Q: What does vdW-DF2 give for BaMg3O4 (space group Pm-3m)?
A: The GH is 63.72 GPa, the Young's modulus E in the Hill approximation is 157.1 GPa, the highest phonon frequency at q = 0 for the cell used in the calculation is 546.5 1/cm, the νH is 0.233, the speed of sound (longitudinal, polycrystalline) is 6.882 km s⁻¹ and the polycrystalline shear wave velocity is 4.063 km s⁻¹.

Q: What does PET-MAD-S 1.6 (machine-learned potential) give for In3Ga3AlSb7 (space group R3m)?
A: The GH is 23.73 GPa, the Young's modulus E in the Hill approximation is 60.53 GPa, the single-crystal elastic constant C11 is 79.89 GPa, the single-crystal elastic constant C12 is 28.55 GPa, the single-crystal elastic constant C13 is 24.63 GPa and the single-crystal elastic constant C33 is 89.52 GPa.

Task: estimate the Stillinger-Weber (force field) result for CdZn3Se3Te (space group R3m).
Answer: GH 30.66 GPa, Young's modulus E in the Hill approximation 79.51 GPa, single-crystal elastic constant C11 106.8 GPa, single-crystal elastic constant C12 43.38 GPa, single-crystal elastic constant C13 42.45 GPa and single-crystal elastic constant C33 117.0 GPa

Q: What does MACE-MPA-0 (machine-learned potential) give for La2Rh4NiPdB2 (space group I4/mmm)?
A: The GH is 43.28 GPa, the Young's modulus E in the Hill approximation is 118.1 GPa, the highest phonon frequency at q = 0 for the cell used in the calculation is 501.9 1/cm, the excess enthalpy over a mechanical mixture of P4/mmm LaRh2NiB and P4/mmm LaRh2PdB is 2.351 meV/atom, the νH is 0.364 and the speed of sound (longitudinal, polycrystalline) is 4.658 km s⁻¹.

Task: estimate the DFT (LDA) result for Y2VAsO8 (space group I-4m2).
Answer: GH 56.17 GPa, Young's modulus E in the Hill approximation 149.9 GPa, highest phonon frequency at q = 0 for the cell used in the calculation 917.4 1/cm, excess enthalpy over a mechanical mixture of I41/amd YVO4 and I41/amd YAsO4 -0.257 meV/atom, νH 0.334 and speed of sound (longitudinal, polycrystalline) 6.951 km s⁻¹

Q: What does PET-OMAD-S (machine-learned potential) give for Ga3Al2PSb4 (space group R3m)?
A: The GH is 28.06 GPa, the Young's modulus E in the Hill approximation is 71.54 GPa, the single-crystal elastic constant C11 is 93.67 GPa, the single-crystal elastic constant C12 is 33.13 GPa, the single-crystal elastic constant C13 is 28.86 GPa and the single-crystal elastic constant C33 is 107.7 GPa.

Q: What does PET-OMat-S (machine-learned potential) give for Ca4NPTe (space group Cmcm)?
A: The GH is 33.51 GPa, the Young's modulus E in the Hill approximation is 82.64 GPa, the νH is 0.233, the speed of sound (longitudinal, polycrystalline) is 5.462 km s⁻¹, the polycrystalline shear wave velocity is 3.223 km s⁻¹ and the Debye temperature from elastic constants is 366.2 K.

Q: What does PET-OMat-S (machine-learned potential) give for La2SbSe (space group P4/mmm)?
A: The GH is 30.16 GPa, the Young's modulus E in the Hill approximation is 77.43 GPa, the single-crystal elastic constant C11 is 97.84 GPa, the single-crystal elastic constant C12 is 63.20 GPa, the single-crystal elastic constant C13 is 15.95 GPa and the single-crystal elastic constant C33 is 151.7 GPa.

Task: estimate the PET-OMat-S (machine-learned potential) result for Sc2Ni2Pb (space group Immm).
Answer: GH 20.89 GPa, Young's modulus E in the Hill approximation 58.36 GPa, νH 0.397, speed of sound (longitudinal, polycrystalline) 3.987 km s⁻¹, polycrystalline shear wave velocity 1.649 km s⁻¹ and Debye temperature from elastic constants 212.3 K

Task: estimate the PET-OMAD-S (machine-learned potential) result for AgCu2AsTe4 (space group I-42m).
Answer: GH 15.15 GPa, Young's modulus E in the Hill approximation 41.52 GPa, single-crystal elastic constant C11 66.91 GPa, single-crystal elastic constant C12 49.53 GPa, single-crystal elastic constant C13 46.05 GPa and single-crystal elastic constant C33 62.96 GPa

Task: estimate the PET-OMat-S (machine-learned potential) result for MnFe2In (space group Fm-3m) (remark: not the ground state).
Answer: GH 51.15 GPa, Young's modulus E in the Hill approximation 141.4 GPa, single-crystal elastic constant C11 230.5 GPa, single-crystal elastic constant C12 185.2 GPa, single-crystal elastic constant C44 87.33 GPa and νH 0.382

Task: estimate the PET-MAD-S 1.6 (machine-learned potential) result for ZnPbBiSb (space group Cc).
Answer: GH 17.41 GPa, Young's modulus E in the Hill approximation 45.60 GPa, highest phonon frequency at q = 0 for the cell used in the calculation 205.4 1/cm, νH 0.309, speed of sound (longitudinal, polycrystalline) 2.940 km s⁻¹ and polycrystalline shear wave velocity 1.544 km s⁻¹

Task: estimate the MACE-MPA-0 (machine-learned potential) result for Nb4InB2P (space group P-6m2).
Answer: GH 99.05 GPa, Young's modulus E in the Hill approximation 250.2 GPa, single-crystal elastic constant C11 287.2 GPa, single-crystal elastic constant C12 97.92 GPa, single-crystal elastic constant C13 129.0 GPa and single-crystal elastic constant C33 303.5 GPa

Q: What does MACE-MPA-0 (machine-learned potential) give for WGeSi (space group I4mm)?
A: The GH is 149.7 GPa, the Young's modulus E in the Hill approximation is 364.1 GPa, the νH is 0.216, the speed of sound (longitudinal, polycrystalline) is 6.149 km s⁻¹, the polycrystalline shear wave velocity is 3.702 km s⁻¹ and the Debye temperature from elastic constants is 500.8 K.

Task: estimate the SevenNet-l3i5 (machine-learned potential) result for CaLiLuIn (space group F-43m).
Answer: GH 14.56 GPa, Young's modulus E in the Hill approximation 38.87 GPa, single-crystal elastic constant C11 49.98 GPa, single-crystal elastic constant C12 33.93 GPa, single-crystal elastic constant C44 21.67 GPa and νH 0.335

Q: What does MACE-MPA-0 (machine-learned potential) give for HfTiNS (space group P-3m1)?
A: The GH is 91.67 GPa, the Young's modulus E in the Hill approximation is 232.0 GPa, the single-crystal elastic constant C11 is 281.3 GPa, the single-crystal elastic constant C12 is 103.6 GPa, the single-crystal elastic constant C13 is 113.2 GPa and the single-crystal elastic constant C33 is 262.9 GPa.

Q: What does SevenNet-l3i5 (machine-learned potential) give for K2TiTaO6 (space group Fm-3m)?
A: The GH is 81.38 GPa, the Young's modulus E in the Hill approximation is 208.8 GPa, the single-crystal elastic constant C11 is 297.2 GPa, the single-crystal elastic constant C12 is 91.51 GPa, the single-crystal elastic constant C44 is 69.54 GPa and the νH is 0.283.

Q: What does PET-OMAD-S (machine-learned potential) give for ZnScS2 (space group R-3m)?
A: The GH is 42.25 GPa, the Young's modulus E in the Hill approximation is 106.8 GPa, the single-crystal elastic constant C11 is 131.3 GPa, the single-crystal elastic constant C12 is 48.71 GPa, the single-crystal elastic constant C13 is 42.50 GPa and the single-crystal elastic constant C33 is 150.9 GPa.

Task: estimate the MACE-MPA-0 (machine-learned potential) result for Sc2HfRh2 (space group P-3m1).
Answer: GH 39.82 GPa, Young's modulus E in the Hill approximation 107.0 GPa, single-crystal elastic constant C11 167.0 GPa, single-crystal elastic constant C12 88.93 GPa, single-crystal elastic constant C13 92.84 GPa and single-crystal elastic constant C33 147.1 GPa

Q: What does PET-MAD-S 1.6+D3(BJ) (machine-learned potential) give for BiSAt (space group P21/m) (remark: doubtful: it relaxed to a cell whose proportions differ from the given one's by over 8%)?
A: The GH is 5.59 GPa, the Young's modulus E in the Hill approximation is 14.93 GPa, the νH is 0.335, the speed of sound (longitudinal, polycrystalline) is 1.787 km s⁻¹, the polycrystalline shear wave velocity is 0.890 km s⁻¹ and the Debye temperature from elastic constants is 90.56 K.

Q: What does PET-OMAD-S (machine-learned potential) give for ordered W0.375Mo0.625 (space group Im-3m)?
A: The GH is 103.7 GPa, the Young's modulus E in the Hill approximation is 276.3 GPa, the single-crystal elastic constant C11 is 436.1 GPa, the single-crystal elastic constant C12 is 192.7 GPa, the single-crystal elastic constant C44 is 93.20 GPa and the νH is 0.332.

Task: estimate the rev-vdW-DF2 result for YBiS2Se (space group P2/m).
Answer: GH 19.85 GPa, Young's modulus E in the Hill approximation 50.08 GPa, highest phonon frequency at q = 0 for the cell used in the calculation 265.1 1/cm and νH 0.261

Q: What does PET-OMAD-S (machine-learned potential) give for SrCa2Sb2 (space group P-3m1)?
A: The GH is 16.05 GPa, the Young's modulus E in the Hill approximation is 41.00 GPa, the single-crystal elastic constant C11 is 58.09 GPa, the single-crystal elastic constant C12 is 22.71 GPa, the single-crystal elastic constant C13 is 25.28 GPa and the single-crystal elastic constant C33 is 29.82 GPa.

Task: estimate the PET-OMAD-S (machine-learned potential) result for Ti2NbAl5 (space group Pmmm).
Answer: GH 70.61 GPa, Young's modulus E in the Hill approximation 175.3 GPa, νH 0.241, speed of sound (longitudinal, polycrystalline) 6.975 km s⁻¹, polycrystalline shear wave velocity 4.072 km s⁻¹ and Debye temperature from elastic constants 536.2 K